Compound; Symmetry; Case; observed; Method; Formation energy from the elements [eV per atom]
ZnCu2GeTe2S2; C2; -; -; r²SCAN+rVV10; -0.35
Ir6Mg2B; Fm-3m; -; -; r²SCAN; -0.31
B-niobia; -; spin polarization neglected; Nb2O5 (phase not stated): formation enthalpy -1905.8 kJ/mol; r²SCAN; -2.89
lead zirconate titanate 50/50; P4mm; -; -; r²SCANh; -2.63